With hybrid DFT (HSE06), we obtain for the nitrogen 1s core state in beta-Ge3N4 (P63/m) an EB measured from E_VBM of 395.21 eV.
Calculations on the hafnium 4f7/2 core state in HfSnO4 (I-4m2) with hybrid DFT (HSE06) yield an EB measured from E_VBM of 13.27 eV.
With hybrid DFT (HSE06), we obtain for the Sr 3d5/2 core level of SrGaO(BO3) (Pccn) an EB measured from E_VBM of 129.39 eV.
With hybrid DFT (HSE06), we obtain for the Al 2p3/2 core level of Ga3AlSb4 (P-43m) an EB measured from E_VBM of 73.05 eV.
Calculations on the magnesium 2p3/2 core state in ordered Mg0.75Cd0.25Te (P-43m) with hybrid DFT (HSE06) yield an EB measured from E_VBM of 49.38 eV.
With DFT (r2SCAN), we obtain for the B 1s core level of BN (P63/mmc) (reference: ZrB2, in space group 191) an EB measured from E_VBM of 188.73 eV, a core-level binding energy shift of 0.83 eV, a ΔBE (initial-state contribution) of -1.51 eV and a final-state contribution to the core-level shift of 2.34 eV.
Calculations on the aluminum 2p core state in ordered Ga0.75Al0.25P (P-43m) (reference: aluminium, in space group 225) with DFT (r2SCAN) yield an EB measured from E_VBM of 72.54 eV, a core-level binding energy shift of -0.16 eV, a ΔBE (initial-state contribution) of -0.93 eV and a final-state contribution to the core-level shift of 0.76 eV.
Calculations on the tellurium 3d5/2 core state in BiSbTe3 (P2/m) with hybrid DFT (HSE06) yield an EB measured from E_VBM of 569.22 eV.